Simulation summary

| Crystal | System | Theory | Energy of the next electron configuration found above the lowest (0.4 Å apart) [eV] | Energy of the next electron configuration found above the lowest (0.45 Å apart) [eV] | Energy of the next electron configuration found above the lowest (0.6 Å apart) [eV] |
|---|---|---|---|---|---|
| isolated neutral O–F diatomic system | lowest-lying electronic state obtained | scalar-relativistic r²SCAN | 0.81 | 0.64 | 0.81 |